First-principles data

Task: estimate the r²SCAN result for Ba2Mn2FeCoP4 in No. 21 (remark: doubtful: the cells may be in different spin or electronic states, so their differences needn't come from the stated change).
Answer: ρ 5.755 g/cm³, average distance from each atom to its closest neighbor 2.424 Å and mean nearest-neighbour (NN) distance of iron for a coordination number of 4 2.188 Å

Task: estimate the r²SCAN result for IrCuAl2 in Fm-3m.
Answer: ρ 9.657 g/cm³, average distance from each atom to its closest neighbor 2.586 Å, lattice constant a 5.972 Å and average nearest-neighbor distance at the 8-coordinate Cu site 2.586 Å